formula & system & functional & remark & result \\
\hline
a-HfO$_2$ (6.7 OH/nm²) & Al atom (in C4H10AlO; bonded to O and C, and to 2 O of the surface) of the adsorbed product of the step O-H* + AlMe2(OiPr) → O-AlMe(OiPr)* + CH4, coverage 0.84 per nm² & r2SCAN ΔSCF on r2SCAN+rVV10 geometries & its lab check passed, but had no case like this; one small patch, and a learned potential made the glass; its calibration, in a metal, may not carry over; the product may have lower forms & E$_B$(Al 2p3/2) (adsorbate-free surface E$_{vac}$ = 0, calibrated to one experimental line) 77.96 eV \\
a-HfO$_2$/a-Al$_2$O$_3$ stack & O atom (bonded to 2 Al at 1.70 to 1.76 Å with an angle of 145°; 4.4 Å from the defect's centre; 5.5 Å into the amorphous Al2O3 from the other interface) at an O vacancy (charge 0; 4.2 Å into the amorphous Al2O3 from the interface) in a stack & HSE06 ΔSCF & atoms' shifts narrowly missed their lab check; one small model of the interface; not converged with the cell's size & ΔE$_B$(O 1s) relative to the same atom in the defect-free system 0.15 eV \\
S at the O site near the interface of a-HfO$_2$ on ML MoS$_2$ & 1.2 Å into the amorphous HfO2 from interface 1, at a site bonded to 3 Hf & HSE06+D3(BJ) & one site in one model & integrated spin density in charge state +3 1 μ_B; distance from the S atom to its nearest bonded neighbor, O, in the +3 charge state 1.607 Å; atomic charge of S in the intrinsic atomic orbital basis, charge state +3 0.42 e; highest Hirshfeld atomic spin density, on S, q = +3 0.58 μ_B \\
N_Si near the SiO$_2$/Si(001) interface & 1.5 Å into the Si from interface 2, at a site bonded to 2 O + 2 Si & TASK & one site in one model; one charge is only metastable; a nearby site is lower; a lower state of another sort isn't counted; the same calculation in HSE06 missed its lab check & (-2/-3) charge transition level above the Si VBM 1.41 eV \\